Simulation summary

HSE06 run on Ga vacancy near the Si3N4 interface on both polar faces of Al0.25Ga0.75N, 3.2 Å into the Al0.25Ga0.75N from interface 1, the metal face, (0001), of Al0.25Ga0.75N against Si3N4 (remark: one site in one model; shallow levels aren't counted; the defect moves or rebonds away from this site) finished: q(EF = E_VBM), Al0.25Ga0.75N = 4 e, stable charge q at the Al0.25Ga0.75N conduction-band edge Fermi level position = -3 e